DFT results

| Formula | Space group | System | Method | Calculated band gap energy Eg of the photodiode material [eV] |
|---|---|---|---|---|
| LiAgGeF₆ | P3̄1c, #163 | - | HSE06, with r2SCAN's spin-orbit correction | 4.53 |
| Li₃BiO₄ | P2/c, #13 | - | HSE06, with r2SCAN's spin-orbit correction | 3.11 |
| Rb₈SnO₆ | P6₃cm, #185 | - | HSE06, with r2SCAN's spin-orbit correction | 2.53 |
| CaCu₂O₄ | I4₁/a, #88 | wavelength: 670, thickness: 2500, diameter: 30, bias: 5, gap: HSE06, bands: semilocal | HSE06, without spin-orbit coupling | 2.27 |